Compound, System, Method, Remark, Result
a-Si3N4 with 4.3 NH2/nm² and 4.3 NH/nm², "reaction [C2H3O2]* + RuCp2 → C5H5* + [C2H3O2]Ru(C5H5) (RuCp2 = bis(cyclopentadienyl)ruthenium) at a full inhibitor layer of acetic acid (bound by AcOH + NH2* → C2H3O2* + NH3; 4.3 per nm²), less one molecule per cell,, 1.16 nm² periodic slab model", optB88-vdW//r²SCAN+rVV10, "not checked against measurements; from a constrained structure, not a true saddle; its edge-sharing tetrahedra may be unusually reactive; one patch of a glass that a learned potential made; the slab has a lower form", ΔETS (vs. separated reactants) 3.76 eV; activation barrier from the adsorbed state 4.72 eV
aqueous oxidation of the Si-Si bond of Si(OH)3-SiH3 (a cluster model of silicon) by peracetic acid with HF, "stepwise oxidation mechanism, with 3 additional explicit waters, etchant as a preformed complex at 1 M", PBE0-D3(BJ)/SMD//B3LYP-D4, this method missed its lab check, "ΔG(separated reactants → reactant complex) at 25 °C 8.2 kJ mol⁻¹; ΔG(separated reactants → TS1) for Si-O formation with 2 H transfers at 25 °C 64.9 kJ mol⁻¹; free energy of the adduct intermediate relative to the isolated reactants at 25 °C 62.3 kJ mol⁻¹; second transition-state free energy at 25 °C for silicon–oxygen bond formation with hydrogen transfer and cleavage of the Si–Si and O–O bonds, referenced to infinitely separated reactants 68.3 kJ mol⁻¹; Gibbs free energy change from the separated reactants to the product complex at 25 °C -520.5 kJ mol⁻¹"
"ZrO2, tetragonal, S.G. P42/nmc", "coherent with the (001) plane of the polar phase at +1% biaxial strain, in its own most stable orientation", GGA-PBEsol, not checked against measurements, smallest pseudocubic lattice constant 5.042 Å; intermediate pseudocubic lattice parameter 5.101 Å; longest edge of the pseudocubic cell 5.309 Å
amorphous MoO3 (a proxy for native Mo oxide) versus amorphous HfO2 at OH coverages of 4.1 and 6.7 nm⁻² respectively, "initial uptake of MoO2Cl2 after the inhibitor 3-hexyne (100 Pa; a layer with a one-molecule gap in each cell wherever it stays), precursor partial pressure 10 Pa", transition-state theory on optB88-vdW//r²SCAN+rVV10 (no better than guessing on published processes), "r2SCAN+rVV10 missed its lab check on sticking probabilities; first steps on ideal surfaces, not a film's selectivity; one patch of a glass that a learned potential made; the limits are for a further step that takes 1 s or no time; this approach missed its lab check on selectivity; uptake on oxidised Mo is rough", lower limit of the base-10 logarithm of the rate of uptake on oxidised Mo relative to that on HfO2 at 400 °C -5.2; lower limit of the base-10 logarithm of the rate of uptake on oxidised Mo relative to that on HfO2 at 550 °C -4.9; upper limit of the common logarithm of the ratio of the uptake rate on oxidized molybdenum to that on HfO2 at 400 °C -2.0; upper limit of the common logarithm of the ratio of the uptake rate on oxidized molybdenum to that on HfO2 at 550 °C -2.3
dissociative electron capture by gaseous OsO3F to give OsO3 + F⁻, -, CCSD(T)//ωB97X-D3(BJ), not checked against measurements; some of this molecule's thresholds have a large triples correction, 0 K thermochemical limit for the reaction -0.81 eV
gaseous AlCl3(thf), name: trichloro(tetrahydrofuran)aluminium, ωB97M-V//ωB97X-D3(BJ), not checked against measurements; the ion is at best metastable, vertical detachment energy (VDE) of the anion as a loosely bound fragment complex 2.72 eV
Mo substituting for Te in free-standing monolayer 2H-MoTe2, -, dielectric-dependent range-separated hybrid r²SCAN, -, stable defect charge q (EF = midgap) 0.00 e; highest thermodynamically stable charge state 1 e; smallest stable q (signed) -1 e
amorphous InGaZnO4, "O atom (bonded to 1 In, 2 Ga and 1 Zn; 3.12 Å from the defect) at an O vacancy holding one H (charge +1; as H on metal; the missing O was bonded to 1 In and 3 Ga; nearest metals Ga at 2.0 Å, Ga at 2.3 Å, Ga at 2.4 Å, In at 2.5 Å and Ga at 3.7 Å)", r²SCAN, "not checked against measurements; a learned potential made the glass; without the cell's charged background, about 0.2 eV higher per unit of positive charge; with the core hole its sign may differ", "initial-state ΔBE(O 1s) vs. the O mean in the defect-free film 0.58 eV; O 1s binding energy shift in the initial-state approximation, relative to the same atom without the defect 0.10 eV"
amorphous gallium-zinc oxide (5:1 Ga:Zn), "O atom (bonded to 2 Ga; 3.99 Å from the defect) at an O vacancy holding one H (charge -1; as H on metal; the missing O was bonded to 2 Ga and 2 Zn; nearest metals Ga at 1.4 Å, Ga at 1.7 Å, Ga at 2.1 Å, Ga at 3.0 Å and Ga at 3.6 Å)", r²SCAN, "not checked against measurements; a learned potential made the glass; metals trap two of the electrons, and in HSE06 such forms are almost never as stable as charge +1; without the cell's charged background, about 0.2 eV higher per unit of positive charge; with the core hole its sign may differ", "initial-state ΔBE(O 1s) vs. the O mean in the defect-free film -0.90 eV; O 1s binding energy shift in the initial-state approximation, relative to the same atom without the defect 0.17 eV"
Al(C2H5)3Cl(ads) → Al(C2H5)2Cl(ads) + C2H5(ads) on Al-terminated theta-CuAl2(001), -, RPBE//rev-vdW-DF2, this method puts whole depositions too far uphill, reaction energy at infinite separation of the adsorbed species -0.50 eV
solid CH8BN (SMILES [BH3-][NH2+]C), "molecular crystal, SG Pnma, 4 f.u./primitive cell", PBE0-D4//rev-vdW-DF2, the same calculation in rev-vdW-DF2 missed its lab check on differences between like compounds, E_sub (no ZPE or thermal corrections) 87.3 kJ mol⁻¹; ΔH_sub(298 K) 81.9 kJ mol⁻¹; van der Waals (D4) contribution to the static-lattice sublimation energy 33.3 kJ mol⁻¹
gas-phase reaction BiH2(SiMe3) → BiH2 + SiMe3, -, a collision-limit estimate on PBE0-D3(BJ), not checked against measurements, "log10(k∞,max/s⁻¹) at 200 °C -7.0; log10(k∞,max/s⁻¹) at 300 °C -2.7; log10(k∞,max/s⁻¹) at 400 °C 0.3"